| compound | symmetry | system | theory | remark | result |
|---|---|---|---|---|---|
| Ga3Pt3Mg | R-3 | (10-11) facet, 11.0 Å thick layer | r²SCAN+SOC | - | density of states within about 0.2 eV of the Fermi level 0.297 states/eV per atom |
| Ti6CN3 | P21/m | (1 0 0) facet, 8.0 Å thick layer | DFT (PBEsol) | - | density of states within about 0.2 eV of the Fermi level 0.518 states/eV per atom |
| ordered ZrIn0.5Al0.5 | I-4m2 | - | BLYP | - | density of states within about 0.2 eV of the Fermi level 0.611 states/eV per atom; mean Fermi velocity 3.055 10⁵ m/s |
| AuLa | - | film, in (001) orientation,, thickness ≈ 9 Å, Ag substituted for the outermost Au | TASK | - | density of states within about 0.2 eV of the Fermi level 0.894 states/eV per atom |
| Ta4HfSi3 | I4/mcm | (1 0 1) facet, 9.0 Å thick layer | r²SCAN+SOC | - | density of states within about 0.2 eV of the Fermi level 0.523 states/eV per atom |
| Al4CoRu3 | I4/mmm | (1 0 0) facet, 6.2 Å thick layer | r2SCAN meta-GGA | - | density of states within about 0.2 eV of the Fermi level 0.505 states/eV per atom; spin polarisation near the Fermi level -13.18 %; largest spin moment on one atom 1.721 μB |
| Al4AgLaGe2 | R-3m | (10-10) facet, 3.7 Å thick layer | DFT (PBEsol) | - | density of states within about 0.2 eV of the Fermi level 0.670 states/eV per atom |
| NiSe | R-3m | two-dimensional structure, 3 ML | HSE06+D3(BJ) | - | density of states within about 0.2 eV of the Fermi level 0.542 states/eV per atom |
| Nb2CoSi2 | C2/m | - | DFT (PBEsol) | - | density of states within about 0.2 eV of the Fermi level 0.547 states/eV per atom; shear modulus (Hill average) 115.7 GPa; Young's modulus (Hill average) 295.2 GPa; Poisson's ratio (Hill average) 0.275; longitudinal speed of sound in a polycrystal 7.212 km/s; transverse speed of sound in a polycrystal 4.016 km/s |
| BaMg | P4/mmm | (101) surface, 12.1 Å film | DFT (PBEsol) | - | density of states within about 0.2 eV of the Fermi level 1.047 states/eV per atom |
| ZnCu2PdY4 | R-3m | (11-20) facet, 9.8 Å thick layer | HSE06 hybrid DFT | - | density of states within about 0.2 eV of the Fermi level 0.699 states/eV per atom |
| CaZr4Zn5 | P4/mmm | (101) surface, 9.9 Å film | r2SCAN meta-GGA | - | density of states within about 0.2 eV of the Fermi level 0.837 states/eV per atom |
| RhO2 | Pa-3 | (111) surface, 8.3 Å film | TM | - | density of states within about 0.2 eV of the Fermi level 0.783 states/eV per atom |
| ZnPd2Fe | P4/mmm | (1 1 0) facet, 3.9 Å thick layer | r2SCAN meta-GGA | - | density of states within about 0.2 eV of the Fermi level 0.709 states/eV per atom; spin polarisation near the Fermi level -60.50 %; largest spin moment on one atom 3.276 μB |
| InAu3Sb2 | I4/mmm | (1 1 0) facet, 8.4 Å thick layer | r2SCAN meta-GGA | doubtful | density of states within about 0.2 eV of the Fermi level 0.417 states/eV per atom |
| LuAuSi | P-6m2 | (11-20) surface, 4.3 Å film | r2SCAN meta-GGA | doubtful | density of states within about 0.2 eV of the Fermi level 0.782 states/eV per atom |